| compound | symmetry | functional | theoretical E_g [eV] |
|---|---|---|---|
| triclinic Pd4In3Sn3 | P-1, no. 2 | HSE06 | 0.00 |